{"compound": "Fe₄RhAu", "space_group": "F4̄3m, cubic", "method": "r2SCAN meta-GGA", "average volume per atom [Å3/atom]": 13}
{"compound": "Y₂IrGa₂", "space_group": "C2/m, monoclinic", "method": "r2SCAN meta-GGA", "average interband dielectric loss factor ε″ over the 800–2500 nm band": 31}
{"compound": "RbNa₂Pu₂O₇", "space_group": "Cmcm, orthorhombic", "method": "r2SCAN meta-GGA", "formation energy per atom [eV atom⁻¹]": -2.5}
{"compound": "KAgSc₂Br₈", "space_group": "P2/m, monoclinic", "method": "r²SCAN+rVV10", "average electron effective mass [m_0]": 2.30}
{"compound": "KLi2SrH5", "space_group": "P4/mmm", "method": "r2SCAN meta-GGA", "3p orbital population per K atom (occupied states)": 6.0, "centroid of the occupied K 3p PDOS (E_VBM = 0) [eV]": -13.92, "1s orbital population per H atom (occupied states)": 1.6, "centroid of the occupied H 1s PDOS (E_VBM = 0) [eV]": -2.30}
{"compound": "Ca₂La₃Ge₃", "space_group": "P6₃/mcm, hexagonal", "method": "r2SCAN meta-GGA", "average volume per atom [Å3/atom]": 29}
{"compound": "Zn2Ga6Al", "space_group": "R3", "method": "r2SCAN meta-GGA", "average QTAIM atomic volume of Zn [Å3]": 16.2, "average QTAIM atomic volume of Ga [Å3]": 19.2, "average QTAIM atomic volume of Al [Å3]": 12.7}
{"compound": "Cu₂Ag₃Au₃", "space_group": "Immm, orthorhombic", "method": "r2SCAN meta-GGA", "average QTAIM atomic volume of Cu [Å3]": 11.6, "average QTAIM atomic volume of Ag [Å3]": 15.7, "average QTAIM atomic volume of Au [Å3]": 19.0}